Calculated properties

Q: What does DFT-r2SCAN give for a Zn atom (bonded to 4 O at 1.90 to 2.04 Å) (the higher in coupling of 2 such) in non-crystalline In-Zn oxide of metal composition In:Zn = 1:3 (defect-free, quenched sample 2) (remark: such values missed their lab check; a learned potential made the glass)?
A: The QCC C_Q for Zn-67 is 18.4 MHz and the η_Q is 0.83.

Q: What does LAK on r2SCAN geometries give for a Zn atom (bonded to 4 O at 1.89 to 2.04 Å) in a-InGaZnO4 (low density, 5.53 g/cc) (defect-free, quenched sample 6) (remark: such values missed their lab check; a learned potential made the glass)?
A: The QCC C_Q for Zn-67 is -29.1 MHz.

Q: What does LAK on r2SCAN geometries give for a Zn atom (bonded to 5 O at 2.01 to 2.34 Å) in amorphous In-Ga-Zn oxide (In:Ga:Zn = 2:1:1) (defect-free, quenched sample 4) (remark: such values missed their lab check; a learned potential made the glass)?
A: The QCC C_Q for Zn-67 is 5.1 MHz.

Q: What does HSE06 on r2SCAN geometries give for a Zn atom (bonded to 5 O; 3.77 Å from the defect) at interstitial H (charge -1; as H on metal; nearest metals Ga at 1.6 Å, Zn at 2.5 Å, Ga at 2.7 Å, In at 2.9 Å and In at 3.3 Å) in amorphous In-Ga-Zn oxide (In:Ga:Zn = 1:4:1) (remark: such values missed their lab check; a learned potential made the glass; usually not the lowest form at this charge)?
A: The QCC C_Q for Zn-67 is 24.8 MHz.

Task: estimate the DFT-r2SCAN result for a Zn atom (bonded to 5 O; 3.78 Å from the defect) at an O vacancy (charge 0; the missing O was bonded to 4 Zn; nearest metals Zn at 1.4 Å, Zn at 1.9 Å, Zn at 1.9 Å, Ga at 3.3 Å and Zn at 3.5 Å) in amorphous Ga-Zn oxide (Ga:Zn = 1:5) (remark: such values missed their lab check; a learned potential made the glass).
Answer: QCC C_Q for Zn-67 -16.8 MHz and η_Q 0.81

Task: estimate the DFT-r2SCAN result for a Zn atom (bonded to 4 O; 3.45 Å from the defect) at interstitial H (charge -1; as H on metal; nearest metals Zn at 1.7 Å, In at 1.7 Å, Zn at 2.5 Å, In at 3.1 Å and In at 3.3 Å) in non-crystalline In–Ga–Zn oxide with [In]:[Ga]:[Zn] = 5:1:3 (remark: such values missed their lab check; a learned potential made the glass; usually not the lowest form at this charge; the sign means little, as η is near 1).
Answer: QCC C_Q for Zn-67 -10.6 MHz and η_Q 0.91

Task: estimate the DFT-r2SCAN result for a Zn atom (bonded to 3 O; to 4 O without the defect; 2.37 Å from the defect) at an O vacancy (charge 0; the missing O was bonded to 1 In, 1 Ga and 2 Zn; nearest metals Ga at 1.8 Å, Zn at 1.9 Å, Zn at 2.4 Å, In at 2.5 Å and In at 3.4 Å) in non-crystalline In–Ga–Zn oxide with [In]:[Ga]:[Zn] = 3:1:2 (remark: such values missed their lab check; a learned potential made the glass).
Answer: QCC C_Q for Zn-67 50.2 MHz and η_Q 0.51

Task: estimate the HSE06 on r2SCAN geometries result for a Zn atom (bonded to 3 O and 1 H; to 4 O without the defect; 1.56 Å from the defect) at an O vacancy holding one H (charge -1; as H on metal; the missing O was bonded to 1 In and 3 Zn; nearest metals Zn at 1.6 Å, Zn at 1.8 Å, In at 2.0 Å, Zn at 2.1 Å and Zn at 3.5 Å) in non-crystalline In–Ga–Zn oxide with [In]:[Ga]:[Zn] = 1:1:4 (remark: such values missed their lab check; a learned potential made the glass; it may ionize in a larger cell; metals trap two of the electrons, and in HSE06 such forms are almost never as stable as charge +1).
Answer: QCC C_Q for Zn-67 24.0 MHz

Q: What does r2SCAN with semicore states give for a Zn atom (bonded to 4 O at 1.91 to 2.12 Å) in non-crystalline In-Zn oxide of metal composition In:Zn = 1:5 (defect-free, quenched sample 2) (remark: such values missed their lab check; a learned potential made the glass)?
A: The QCC C_Q for Zn-67 is 26.4 MHz.

Task: estimate the HSE06 on r2SCAN geometries result for a Zn atom (bonded to 4 O; 3.29 Å from the defect) at an O vacancy holding one H (charge -1; as H on metal; the missing O was bonded to 2 In and 2 Zn; nearest metals Zn at 2.0 Å, In at 2.1 Å, In at 2.3 Å, Zn at 2.4 Å and Ga at 2.7 Å) in non-crystalline In–Ga–Zn oxide with [In]:[Ga]:[Zn] = 2:1:2 (remark: such values missed their lab check; a learned potential made the glass; it may ionize in a larger cell; metals trap two of the electrons, and in HSE06 such forms are almost never as stable as charge +1).
Answer: QCC C_Q for Zn-67 19.8 MHz

Task: estimate the HSE06 on r2SCAN geometries result for a Zn atom (bonded to 4 O; 4.00 Å from the defect) at an O vacancy (charge +2; the missing O was bonded to 3 In and 1 Zn; nearest metals In at 2.3 Å, Zn at 2.5 Å, In at 2.7 Å, In at 3.2 Å and In at 3.3 Å) in amorphous In-Zn oxide (In:Zn = 1:2) (remark: such values missed their lab check; a learned potential made the glass; the sign means little, as η is near 1).
Answer: QCC C_Q for Zn-67 18.1 MHz

Task: estimate the DFT-r2SCAN result for a Zn atom (bonded to 4 O; 2.15 Å from the defect) at an O vacancy (charge +2; the missing O was bonded to 2 Ga and 2 Zn; nearest metals Zn at 1.6 Å, Zn at 2.1 Å, Ga at 2.4 Å, Ga at 2.9 Å and Zn at 3.1 Å) in non-crystalline Ga-Zn oxide of metal composition Ga:Zn = 1:2 (remark: such values missed their lab check; a learned potential made the glass; includes a lasting rearrangement of the glass).
Answer: QCC C_Q for Zn-67 38.7 MHz and η_Q 0.31

Task: estimate the DFT-r2SCAN result for a Zn atom (bonded to 4 O; 3.28 Å from the defect) at interstitial H (charge -1; as H on metal; nearest metals Ga at 1.6 Å, Ga at 2.4 Å, Zn at 2.4 Å, Zn at 2.9 Å and In at 3.2 Å) in non-crystalline In–Ga–Zn oxide with [In]:[Ga]:[Zn] = 5:1:6 (remark: such values missed their lab check; a learned potential made the glass; usually not the lowest form at this charge).
Answer: QCC C_Q for Zn-67 21.4 MHz and η_Q 0.42

Task: estimate the LAK on r2SCAN geometries result for a Zn atom (bonded to 4 O; 3.42 Å from the defect) at interstitial H (charge +1; as a hydroxyl; nearest metals Ga at 2.3 Å, Zn at 2.4 Å, Zn at 2.5 Å, Zn at 2.6 Å and In at 3.1 Å) in non-crystalline In–Ga–Zn oxide with [In]:[Ga]:[Zn] = 1:1:2 (remark: such values missed their lab check; a learned potential made the glass).
Answer: QCC C_Q for Zn-67 -24.9 MHz

Q: What does HSE06 on r2SCAN geometries give for a Zn atom (bonded to 4 O at 1.98 to 2.06 Å) in non-crystalline In–Ga–Zn oxide with [In]:[Ga]:[Zn] = 2:1:3 (defect-free, quenched sample 1) (remark: such values missed their lab check; a learned potential made the glass)?
A: The QCC C_Q for Zn-67 is 13.5 MHz.

Task: estimate the HSE06 on r2SCAN geometries result for a Zn atom (bonded to 5 O; 3.33 Å from the defect) at interstitial H (charge +1; as a hydroxyl; nearest metals Zn at 2.5 Å, Zn at 2.7 Å, Ga at 2.8 Å, In at 2.8 Å and In at 2.9 Å) in amorphous In-Ga-Zn oxide (In:Ga:Zn = 2:2:1) (remark: such values missed their lab check; a learned potential made the glass).
Answer: QCC C_Q for Zn-67 -20.1 MHz

Task: estimate the DFT-r2SCAN result for a Zn atom (bonded to 4 O at 1.97 to 2.03 Å) in non-crystalline In–Ga–Zn oxide with [In]:[Ga]:[Zn] = 1:3:2 (defect-free, quenched sample 7) (remark: such values missed their lab check; a learned potential made the glass).
Answer: QCC C_Q for Zn-67 43.2 MHz and η_Q 0.25

Task: estimate the LAK on r2SCAN geometries result for a Zn atom (bonded to 4 O; to 5 O without the defect; 2.22 Å from the defect) at an O vacancy (charge 0; the missing O was bonded to 2 In and 2 Zn; nearest metals In at 1.7 Å, In at 2.2 Å, Zn at 2.2 Å, Zn at 2.6 Å and In at 3.4 Å) in non-crystalline In–Ga–Zn oxide with [In]:[Ga]:[Zn] = 4:2:3 (remark: such values missed their lab check; a learned potential made the glass; the sign means little, as η is near 1).
Answer: QCC C_Q for Zn-67 -11.3 MHz

Task: estimate the DFT-r2SCAN result for a Zn atom (bonded to 4 O; 3.48 Å from the defect) at an O vacancy (charge +2; the missing O was bonded to 1 Ga and 2 Zn; nearest metals Ga at 1.8 Å, Zn at 2.1 Å, Zn at 2.2 Å, Ga at 3.2 Å and Zn at 3.5 Å) in non-crystalline Ga-Zn oxide of metal composition Ga:Zn = 1:1 (remark: such values missed their lab check; a learned potential made the glass).
Answer: QCC C_Q for Zn-67 -19.9 MHz and η_Q 0.79

Q: What does LAK on r2SCAN geometries give for a Zn atom (bonded to 4 O at 1.94 to 2.11 Å) in non-crystalline In–Ga–Zn oxide with [In]:[Ga]:[Zn] = 1:3:6 (defect-free, quenched sample 4) (remark: such values missed their lab check; a learned potential made the glass)?
A: The QCC C_Q for Zn-67 is 22.5 MHz.

Q: What does DFT-r2SCAN give for a Zn atom (bonded to 5 O; 2.51 Å from the defect) at interstitial H (charge -1; as a hydroxyl; nearest metals Zn at 2.5 Å, Ga at 2.5 Å, Ga at 2.6 Å, Ga at 2.8 Å and Ga at 3.2 Å) in non-crystalline In–Ga–Zn oxide with [In]:[Ga]:[Zn] = 2:3:1 (remark: such values missed their lab check; a learned potential made the glass; metals trap two of the electrons, and in HSE06 such forms are almost never as stable as charge +1)?
A: The QCC C_Q for Zn-67 is 5.1 MHz and the η_Q is 0.83.

Q: What does DFT-r2SCAN give for a Zn atom (bonded to 5 O; 3.67 Å from the defect) at interstitial H (charge +1; as a hydroxyl; nearest metals In at 2.6 Å, Zn at 2.6 Å, In at 2.7 Å, In at 2.9 Å and In at 3.0 Å) in amorphous In-Zn oxide (In:Zn = 1:1) (remark: such values missed their lab check; a learned potential made the glass; includes a lasting rearrangement of the glass)?
A: The QCC C_Q for Zn-67 is -25.7 MHz and the η_Q is 0.18.